Computed values

According to r2SCAN, tetragonal VPt₃Zn₂ [P4/mmm, No. 123] has a lowest zone-centre optic mode frequency (negative when imaginary) of 55.57 cm^-1.

According to PBEsol, orthorhombic Pd₃Cu₂Ge [Cmmm, No. 65] (-3% uniaxial strain along [010], other dimensions held) has a lowest zone-centre optic mode frequency (negative when imaginary) of 101.4 cm^-1.